Ga-Zn-O in the amorphous phase (Ga:Zn at. ratio 1:5), Zn atom (bonded to 4 O at 1.94 to 2.01 Å) (the lower in coupling of 2 such), pristine, quenched model 5 | r2SCAN with semicore states (remark: such values missed their lab check; a learned potential made the glass) | ⁶⁷Zn C_Q: 7.1 MHz
Ga-Zn-O in the amorphous phase (Ga:Zn at. ratio 1:2), Zn atom (neighbours O at 1.92, 2.06 and 2.28 Å; H at 1.55 Å; nearest metal Zn at 3.26 Å; 1.55 Å from the defect) at interstitial H (charge -1; as H on metal; nearest metals Zn at 1.6 Å, Ga at 2.9 Å, Zn at 3.0 Å, Zn at 3.2 Å and Ga at 3.4 Å) | LAK on r2SCAN geometries (remark: such values missed their lab check; a learned potential made the glass; usually not the lowest form at this charge) | ⁶⁷Zn C_Q: -36.5 MHz | EFG asymmetry parameter η: 0.68